Computed values

At the r2SCAN level, wurtzite InSb (+3.6% shear strain between [1-100] and [0001]) shows an elastic strain energy of 2.474 meV atom⁻¹ and a σ_shear of 0.633 GPa. At the MACE-MPA-0 (machine-learned potential) level, CdZn4O5 in R3m (+2% biaxial strain in the (0001) plane) shows an elastic strain energy of 6.083 meV atom⁻¹ and a mean in-plane normal stress in the tension-positive convention of 3.617 GPa. At the SOGGA level, In5As4Sb in I-4m2 (+1.6% uniaxial strain along [001]) shows an elastic strain energy of 1.026 meV atom⁻¹ and a uniaxial stress σ (positive in tension) of 0.724 GPa. At the PBEsol level, ceria (CeO2) in Fm-3m (+0.8% uniaxial strain along [110]) shows an elastic strain energy of 0.397 meV atom⁻¹ and a uniaxial stress σ (positive in tension) of 1.435 GPa.